Computed values

When C8H10Br2MnN4O2 [C2/c] is calculated with r2SCAN+rVV10, the isochoric specific heat capacity (298 K) is 0.758 kJ/(kg K).